Computed values

amorphous InGaZnO4 of low density (4.75 g/cm³), Ga atom (bonded to 4 O at 1.84 to 1.91 Å), defect-free, quenched sample 3 / r²SCAN (remark: such values missed their lab check; a learned potential made the glass) / C_Q (e²qQ/h) of ⁷¹Ga: 21.0 MHz / asymmetry parameter of the nuclear quadrupole interaction: 0.36